Calculations on polar orthorhombic (Pca21) HfO2 with La on 3.12% of the cation sites and H on 1.56% of the anion sites (stress-free, one quasi-random Hf31LaO63H cell, uniform polarization reversal with the polar and spacer layers swapping roles) with DFT-PBEsol (remark: not checked against measurements) yield a total energy change on polarization reversal with the dopant configuration frozen of 14.3 meV per formula unit and a Ps along c (ΔP/2) of 52.4 μC/cm².
Calculations on O on N's site in Si2N2O (Cmc21) (net spin 0 μB at charge -1 and 1 μB at charge -2, in a metastable form at charge -2) with HISS (remark: one charge is never the lowest (negative U); such values missed their lab check) yield a relaxation energy in charge state -1, from the equilibrium geometry of charge state -2 of 1.93 eV, a Huang–Rhys factor in charge state -1, starting from the geometry of charge state -2 of 50, an effective phonon energy at charge -1, -1/-2 configuration coordinate of 35 meV, an effective phonon energy at charge -2, -1/-2 configuration coordinate of 31 meV and a luminescence band width at 0 K for capture of a hole by the defect with charge -2 of 0.68 eV.
Calculations on the reaction CCC* → C2* + C* on Co/Si-terminated CoSi2(110) with rev-vdW-DF2 yield a length of the breaking C-C bond at the TS of 2.22 angstrom, a TS imaginary mode frequency with a frozen slab (absolute value) of 370 cm⁻¹, a net atomic Bader charges summed over the adsorbate in the transition state of -3.34 e and a ZPVE correction to the forward barrier height of -0.05 eV.
Calculations on the gas-phase reaction MoCp2 + cyclo[NHSiH2NHSiH2] → MoH(cyclo[NSiH2NHSiH2])Cp2 (second reactant: a molecular model of a silazane ring of two Si; surface modeled: silicon nitride) with PW6B95-D3(BJ)//ωB97X-D3(BJ) (remark: not checked against measurements; a structure keeps a stray imaginary mode) yield an enthalpy of reaction at 298 K of -91.7 kJ/mol.